formula  space group  system  method  remark  result
trigonal ordered In0.375Ga0.625Se0.625S0.375  P3m1  phosphorus replacing selenium (site 5 of 5), 1 in 15  PBEsol+D3(BJ)  doubtful: it includes the strain energy of another functional's geometry  energy of substitution 1.85 eV
tetragonal Rb2AsOF5  I4mm  (100) surface, 8.9 Å film  PBEsol+D3(BJ)  doubtful: it includes the strain energy of another functional's geometry  surface energy 0.31 J m⁻²
BaIr4In6  -  (001) film, about 10 Å thick (on the ordered crystal's own axes), with Al for the outermost In  PBEsol  -  electron work function 3.89 eV
rhombohedral cadmium mercury selenide Cd6HgSe7  R3m  neutral selenium-site vacancy (site 1 of 7), 42-atom cell, from the pure elements  optB88-vdW  doubtful: it includes the strain energy of another functional's geometry  defect formation enthalpy ΔH_f 2.23 eV
LaZrGe  I4/mmm  neutral Zr vacancy, 30-atom cell  r²SCAN  -  average outward breathing displacement of the defect's nearest neighbours -0.108 angstrom; max. displacement of host atoms 0.460 angstrom
triclinic In7N6As  P1  sulfur replacing nitrogen (site 3 of 6), 1 in 12  PBEsol  -  near-Fermi-level density of states (DOS, window half-width ≈ 0.4 eV) 0.095 states/eV per atom
hexagonal Mg6ZnIn2 intermetallic  P-62m  neutral indium-site vacancy, 27-atom cell  optB86b-vdW  -  near-Fermi-level density of states (DOS, window half-width ≈ 0.4 eV) 0.387 states/eV per atom
tetragonal Ga7P2As5  I-4m2  neutral phosphorus-site vacancy, 28-atom cell  r²SCAN  -  average outward breathing displacement of the defect's nearest neighbours -0.106 angstrom; max. displacement of host atoms 0.933 angstrom